Computed values

crystal & method & remark & thermochemical reaction threshold ΔE(0 K) [eV] \\
\hline
the gas-phase dissociative ionization e⁻ + MoCl5(NiPr2) → MoCl5 + NiPr2⁺ (rearranged) + 2 e⁻ & ωB97M-V//ωB97X-D3(BJ) & not checked against measurements; spin-contaminated & 5.67 \\